Computed values

At the r²SCAN on r²SCAN+rVV10 geometries level, a Cl atom (bonded to Al and 2 Ru of the surface; one of 2 alike) of reacted PCl3 (split into P (on Al and Ru) and 3 × Cl (on Al and Ru)) on bare RuAl(110) surface (adsorbate coverage of 1.00 per nm²) (remark: other products may be lower) shows a Bader charge of Cl (ground state) of -0.63 e, a Bader charge of Cl (with the core hole, counting its charge) of -0.11 e, an adsorbate's gain of Bader electrons with the core hole (which overstates the charge transfer) of 0.58 and a range of the initial-state Cl 2p3/2 shifts over the like atoms (highest less lowest) of 0.15 eV.
At the r²SCAN+rVV10 level, HfCp2Me2 adsorbed on TiN(111), with a full layer of O in the places of the next N, and H on one O in three (1.08 intact molecules per nm²) (remark: not checked against measurements; an idealized termination) shows an adsorption energy (negative if bound) of -1.02 eV.
At the rev-vdW-DF2 level, cyclo[C(CH)CCCHCH] adsorbed on Si-terminated NiSi2(111) shows a shortest bond from adsorbate C to surface Si of 1.84 Å, a shortest bond from adsorbate C to surface Ni of 2.16 Å, a longest C-H bond length within the adsorbate of 1.10 Å and a longest C-C bond length within the adsorbate of 1.50 Å.
According to transition-state theory on CCSD(T)//PBE0-D3(BJ), the gas-phase reaction InMe2(NMe2) → InHMe2 + MeN=CH2 (remark: not checked against measurements) has a log10 of the high-pressure rate constant in s⁻¹ (200 °C) of -2.6, a log10 of the high-pressure rate constant in s⁻¹ (300 °C) of 0.2 and a log10 of the high-pressure rate constant in s⁻¹ (400 °C) of 2.3.
According to rev-vdW-DF2 on r²SCAN+rVV10 geometries, one Ti atom on a perfect GaSe monolayer without a substrate (remark: not checked against measurements; the highest hop lies on one face, not in the crossing; a lower state that displaces an atom of the sheet isn't counted) has a barrier to pass through the sheet from its deepest site of 1.47 eV.
At the r2SCAN meta-GGA level, an O atom (bonded to 1 In, 1 Ga and 1 Zn; 2.91 Å from the defect) at interstitial H (charge -1; as H on metal; nearest metals Ga at 1.6 Å, Zn at 1.7 Å, In at 3.3 Å, Ga at 3.4 Å and In at 3.4 Å) in amorphous InGaZnO4 of low density (5.24 g/cm³) (remark: such values missed their lab check; a learned potential made the glass; usually not the lowest form at this charge) shows a quadrupole coupling C_Q of ¹⁷O of 4.10 MHz and a field-gradient asymmetry η of 0.18.
At the B2GP-PLYP-D3(BJ)//ωB97X-D3(BJ) level, the gas-phase DEA reaction e⁻ + GaCl → Ga⁻ + Cl (remark: not checked against measurements; an atom's spin-orbit lowering may be too small) shows a thermochemical threshold energy at 0 K of 4.57 eV.
According to RPBE//r²SCAN+rVV10, the reaction SiH2Cl2(g) → SiHCl2* + H* (dissociative adsorption; SiHCl2 goes to the C atom and H to the Si atom) at an atom of a step's edge and a top atom bonded to it (bare C and bare Si) on otherwise H-covered 4H-SiC(0001) with bilayer steps (2.62 nm² cell) (remark: not checked against measurements) has an adsorption energy before reaction (negative if bound) of 0.13 eV and a reaction energy (from the separated reactants to the product) of -1.47 eV.